First-principles data

At the ωB97M-V//r2SCAN+rVV10 level, SiHMe3 adsorbed on Si(100)-(2×1), with one OH and one H on each dimer, and every OH on the same side of the row (coverage 0.85 per nm², intact) (remark: not checked against measurements) shows an adsorption energy (negative if bound) of -0.41 eV.
According to rev-vdW-DF2//r2SCAN+rVV10, SiHCl3 on partially silylated alpha-cristobalite SiO2(101) with 2.4 OSiMe3 and 2.4 OH per nm² (coverage 0.61 per nm², intact) (remark: not checked against measurements; one of several forms of this termination) has an adsorption energy (negative if bound) of -0.35 eV.